First-principles data

Crystal  Space group  System  Functional  Remark  Result  observed
Mg  Im-3m  -  LDA (VWN)  -  DOS within ~0.2 eV of EF 0.434 states/eV per atom; average band velocity magnitude at EF 11.50 10⁵ m/s  -
Ga4NPAs2  Pmm2, orthorhombic  -  PBE+D3(BJ)  -  calculated band gap 0.0 eV  -
SnH  P42/mmc, tetragonal  -  revTPSS  doubtful: it includes the strain energy of another functional's geometry  E_f 0.4 eV atom⁻¹  -
BiSb3Se3Te3  -  sheet  HSE06@PBE  -  calculated Eg^dir 1.308 eV  -
beta-H2NiO2  -  at 1 GPa  B3LYP  -  calculated band gap 4.6 eV  H2NiO2 (P-3m1): optical gap 3.7 eV (approximate, p-type, discharged electrode material, optical absorption)
TiW  Cmmm  +3% biaxial strain in the (010) plane  PBEsol  -  DOS within ~0.2 eV of EF 1.533 states/eV per atom; average band velocity magnitude at EF 3.723 10⁵ m/s  -
YAlN2  C2/m, monoclinic  -  PBE  -  theoretical density 4.214 g/cm3; average nearest-neighbor distance 1.958 Å; unit-cell parameter a 11.62 Å; b 3.481 Å; cell parameter along the c axis 6.506 Å; angle between the a and c axes of the conventional cell 120.4 deg  -
LiGe2C4  Amm2, orthorhombic  -  PBE  -  calculated band gap 0.0 eV  -
Ge3SeTe2  C2/m  at 2 GPa  r2SCAN  -  longest Se–X distance (X = first-shell neighbor) 2.835 Å; relative volume change -3.310 %  -
Hg2AsF  P3m1, trigonal  -  SevenNet-0 (machine-learned potential)  -  volume 24 Å³/atom  -
Sc2TiBiO6  R3  +2.4% biaxial strain in the (11-20) plane  MACE-MPA-0 (machine-learned potential)  -  volume 13 Å³/atom  -
zinc blende CdSe  -  -  PBE0  -  calculated Eg^dir 2.045 eV  band gap 1.7 eV (zincblende, 300 K)